According to DFT (r2SCAN), tetragonal SrCuSF (#129) (carriers: electrons, per-atom: 0.02) has a SC transition temperature (r2SCAN, electron-doped, 0.02 e⁻/atom) of 0.0 K, a r2SCAN superconducting transition temperature from anisotropic theory with 0.02 added electrons per atom of 0.0 K, an electron-phonon coupling strength calculated with r2SCAN for 0.02 added electrons per atom of 0.24 and an Allen-Dynes logarithmic average frequency ω<sub>ln</sub> for n-type doping of 0.02 carriers per atom, calculated with r2SCAN of 15.4 meV. At the DFT (r2SCAN) level, SbSiTe3 (R-3) (carriers: electrons, per-atom: 0.02) shows a SC transition temperature (r2SCAN, electron-doped, 0.02 e⁻/atom) of 1.2 K, a r2SCAN superconducting transition temperature from anisotropic theory with 0.02 added electrons per atom of 1.3 K, an electron-phonon coupling strength calculated with r2SCAN for 0.02 added electrons per atom of 0.53 and an Allen-Dynes logarithmic average frequency ω<sub>ln</sub> for n-type doping of 0.02 carriers per atom, calculated with r2SCAN of 7.8 meV.